Formula & Space group & System & Theory & Remark & Result \\
\hline
interstitial H near the interface of Si2N2O on Si(001) & - & 4.5 Å into the amorphous Si2N2O from interface 2, bonded to 1 N at charge +1, bonded to 2 Si at charge -1 & HSE06 hybrid DFT & one site in one model; one charge is only metastable; its depth differs with its charge; this method missed its lab check; includes rebonding & mass-weighted atomic displacement on charge capture or emission, ΔQ (+1/0) 7.6 amu^½ Å \\
β-Si3N4(0001) with 6.0 NH2 and 6.0 NH per nm² & - & C atom (in C5H13O2Si; bonded to 2 H, C and Si) of the adsorbed product of the step N-H* + Si(nPr)(OMe)3 → N-Si(nPr)(OMe)2* + MeOH, coverage 0.67 per nm² & r²SCAN ΔSCF on r²SCAN+rVV10 geometries & its lab check passed, but had no case like this; the product may have lower forms & C 1s binding energy (referenced to the vacuum level of the adsorbate-free surface, calibrated to one measured line) 288.49 eV \\
reaction Al(iPr-amd)Cl2* → Al(iPr-amd)Cl* + Cl* on Al/Ni-terminated NiAl(110) & - & iPr-amd: N,N'-diisopropylacetamidinate & RPBE//rev-vdW-DF2 & this method puts whole depositions too far uphill & ΔEr (each adsorbed species calculated separately) -0.34 eV \\
TMS-functionalized α-cristobalite SiO2(101) with 2.4 O-TMS and 2.4 OH per nm² & - & O atom (in C5H2F6O2; bonded to H and C; donating an H bond to O) of reacted hexafluoroacetylacetone (enol) (turned into C6H5F6O2 (with CH3 from the slab, on Si)), at a coverage of 0.61/nm² & PBEsol ΔSCF on r²SCAN+rVV10 geometries & not checked against measurements; one of several forms of this termination; other products may be lower & core-level O 1s binding-energy shift (relative to O bonded to H and C in gaseous Hhfac) -2.18 eV \\
substitutional N on the O site in amorphous In-Ga-O (In:Ga = 1:2) & - & Fermi level at the conduction band edge, reference states ½N2 and ½O2, oxygen site with original nearest neighbors Ga (1.83 Å) and In (2.06, 2.15 Å) & HSE06 hybrid DFT & a learned potential made the glass; not checked against measurements, and a related check on crystals missed; one site in one model & formation energy in charge state +1 4.86 eV; formation energy in charge state -1 2.99 eV \\
(2×1) reconstruction of clean Si(001) & - & band of the rock of BH2 bonded to two Ge (one mode per cell) at the reacting site after the step BH3(g) → BH2* + H* (at the two atoms of one dimer (bare Ge and bare Ge)), computational cell 2.4 nm² in area & DFT (PBEsol) & not checked against measurements; the product may have lower forms; rough, from few k-points & IR intensity per cell summed over both in-plane directions 540 km/mol \\
the reaction 3 Ir(acac)(CO)2(g) + 5/2 Si2H6(g) → Ir3Si5(s) + 3 CH3C(O)CHCCH2(g) + 3/2 CO2(g) + 9/2 CO(g) + 15/2 H2(g) + 3/2 H2O(g) & - & acac: acetylacetonate & r²SCAN+rVV10//rev-vdW-DF2 & this method missed its lab check, putting depositions too far uphill & reaction energy without zero-point or thermal corrections 2.17 eV; Gibbs reaction energy at 200 °C, all gases at 1 bar each -6.54 eV; Gibbs reaction energy at 300 °C, all gases at 1 bar each -8.16 eV; Gibbs reaction energy at 400 °C, all gases at 1 bar each -9.79 eV \\
W in place of one Al atom 2.5 Å below the Al/Sc-terminated Al3Sc(111) surface & - & - & RPBE on rescaled rev-vdW-DF2 geometries & the same calculation in rev-vdW-DF2 missed its lab check on pure metals & E_f(W_Al) with respect to solid W and Al 1.35 eV; energy change on moving the impurity to this site from an equivalent site 4.9 Å below the surface -0.07 eV \\
P on S's site in free-standing monolayer 1T-HfS2 & - & - & r²SCAN+rVV10 + spin-orbit coupling & one charge is never the lowest in HSE06 (negative U); such values missed their lab check & transition level ε(+1/0) measured from the VBM 0.23 eV; transition level ε(+1/0) measured down from the CBM 1.34 eV; charge-state transition energy E(+1/0) on the absolute vacuum scale -6.41 eV; transition level ε(0/−1) measured from the VBM 0.40 eV; transition level ε(0/−1) measured down from the CBM 1.16 eV; charge-state transition energy E(0/-1) on the absolute vacuum scale -6.24 eV \\
clean RuAl(110) & - & surface Ru atom (bonded to 6 Al and 4 Ru, and to S of the adsorbate; 0.2 Å above the adsorbate-free surface's top heavy atom) beside reacted SF6 (split into F3S (on Ru), 2 × F (on Al and Ru) and F (on Al)), at a coverage of 1.00/nm² & RPBE ΔSCF on r²SCAN+rVV10 geometries & its lab check passed, but had no case like this; other products may be lower & XPS chemical shift of Ru 3d5/2 from the substrate component 0.78 eV \\
transition state of the gas-phase abstraction Ru(cymene)(tmm) + H → Ru(cyclo[C(C(CH3)2)CHCHC(CH3)CHCH])(tmm) + H2 & - & doublet path; cymene: p-cymene, tmm: trimethylenemethane & ωB97X-D3(BJ) & - & bond-breaking C···H distance 1.28 Å; C-H Mayer bond order (breaking bond) 0.54; forming-bond distance r(H–H) 1.01 Å; Mayer BO (H-H, forming) 0.42 \\
CH3(ads) layer on ScSi(010) (Sc/Si-term., c < a < b) & - & slab area 1.16 × 10⁻¹⁴ cm² per cell & optB88-vdW//rev-vdW-DF2 & not checked against measurements; the surface itself rearranges & coverage-averaged adsorption energy at 10.3/nm², per adsorbate, negative when stable -1.69 eV; coverage-averaged adsorption energy at 11.2/nm², per adsorbate, negative when stable -1.54 eV \\
MnS2 → MnS + S (gas phase) & - & - & PBE0-D3(BJ)//ωB97X-D3(BJ) & not checked against measurements & BDE at 0 K 2.94 eV \\
bare W(110) & - & C atom (in C2H5Zn; bonded to 2 H, C and Zn) of reacted ZnEt2 (split into C2H5Zn (on W) and C2H5 (on W)), coverage 0.88 per nm² & r²SCAN on r²SCAN+rVV10 geometries & other products may be lower & net Bader charge of the carbon atom in the ground state -0.30 e; q_Bader(C) with the core hole (hole charge included) -1.13 e; ΔN_Bader of the adsorbate (core-hole state minus ground state, overestimates charge transfer) 0.68 \\
the gas-phase dissociation TiH⁻ → Ti + H⁻ & - & - & ωB97M-V//ωB97X-D3(BJ) & not checked against measurements; a ground state's spin is unsure & energy of dissociation at 0 K 2.18 eV \\
gas-phase DEA reaction ReOF + e⁻ → ReF⁻ + O & - & - & r²SCAN-D4//ωB97X-D3(BJ) & not checked against measurements & thermochemical onset at 0 K 5.93 eV \\
an isolated pair of neutral Li and Ca atoms & - & lowest electronic state found, spin-unrestricted & scalar-relativistic r²SCAN & - & number of spin-up minus spin-down electrons with the atoms 0.07 Å apart 5; number of spin-up minus spin-down electrons with the atoms 0.1 Å apart 5; number of spin-up minus spin-down electrons with the atoms 0.125 Å apart 3; number of spin-up minus spin-down electrons with the atoms 0.15 Å apart 3; number of spin-up minus spin-down electrons with the atoms 0.2 Å apart 3; number of spin-up minus spin-down electrons with the atoms 0.25 Å apart 3 \\
w-aluminum nitride & - & phosphorus dopant on an aluminum site, charge +1, spin 1/2, about Cs symmetry, nucleus: Al with 4 N at 1.87 to 1.95 Å, 3.13 Å from the atom with the most spin, mean of 2 alike & HSE06 hybrid DFT & this charge is never the stable one & ²⁷Al nuclear quadrupole coupling constant (NQCC) 7.78 MHz; EFG asymmetry parameter η 0.13; atomic spin population (Voronoi partitioning) 0.012 electrons; PAW-sphere s spin population of the atom 0.002 electrons; integrated p spin density inside the atomic PAW sphere 0.002 electrons; integrated d spin density inside the atomic PAW sphere 0.002 electrons \\
gaseous IrCp(OH2) & - & name: aqua(cyclopentadienyl)iridium & ωB97X-D3(BJ) & a ground state's spin is unsure & zero-point energy EZP 2.954 eV \\
cubic zirconium nitride (ZrN) & Fm-3m, #225 & aluminum dopant on a zirconium site & r2SCAN meta-GGA & - & q_Bader(Al) 2.51 e; Al site moment, m(Al) 0.0 Bohr magnetons; trace of the relaxation volume tensor -5.9 Å³; closest Al-N contact 2.15 Å \\
gas-phase dissociative ionization e⁻ + IrCp(CO) → Ir(CO) + Cp⁺ + 2 e⁻ & - & - & ωB97M-V//ωB97X-D3(BJ) & not checked against measurements; a ground state's spin is unsure & thermochemical onset at 0 K 11.49 eV \\
gaseous CoBr3 & - & name: cobalt tribromide & CCSD(T)//ωB97X-D3(BJ) & not checked against measurements & vertical IP 10.32 eV; ionization energy (adiabatic, cation rearranged) 9.82 eV; AEA 4.40 eV \\
Sb adatom defect in free-standing monolayer h-BN & - & - & HSE06 hybrid DFT & - & equilibrium charge state at midgap 0.00 e; most positive thermodynamically stable charge 1 e; minimum stable charge state -1 e \\
polar orthorhombic (Pca21) ZrO2 with La on 6.25% of the cation sites, Si on 3.12% of the cation sites and compensating vacancies on 1.56% of the O sites & - & stress-free, one quasi-random Zr29La2SiO63 cell, uniform polarization reversal with oxygen crossing the cation planes, through Pbcm & r²SCAN+rVV10 & - & average relative displacement of anions and cations on polarization reversal 0.803 Å; effective charge per anion over the polarization reversal path -2.01 e \\